Simulation summary

Formula	Symmetry	Theory	Remark	E$_{form}$ [eV atom⁻¹]
monoclinic Mg$_2$TaO$_3$	#12	vdW-DF-C09	doubtful: it includes the strain energy of another functional's geometry	-2.27
MgZrNi2Sb2	R3m	SevenNet-0 (machine-learned potential)	-	-0.59
orthorhombic ZrMoCrN$_3$	#44	PET-OMat-S (machine-learned potential)	-	-0.70
trigonal HfCo$_2$NiSi$_5$	#156	OFR2	doubtful: it includes the strain energy of another functional's geometry	-0.48
rhombohedral WAl$_5$	#155	DFT-PBEsol	-	-0.15
monoclinic Ge$_2$SnO$_4$	#12	DFT-r2SCAN	-	-1.49
tetragonal MgCu$_2$TiTe$_4$	#121	DFT-HSE06	-	-0.55
Ba5Sb2OSe	P4/mmm	DFT (LDA)	doubtful: it includes the strain energy of another functional's geometry	-1.79
orthorhombic HgCd$_2$SSe$_2$	#44	DFT-HSE06	-	-0.60
hexagonal Mn$_2$SbN	#187	DFT-HSE06	not the ground state; doubtful: it includes the strain energy of another functional's geometry	0.14
rhombohedral Ru$_6$Al	#148	DFT-PBEsol	-	0.24
monoclinic gold monosulfide	#12	rev-vdW-DF2	-	-0.12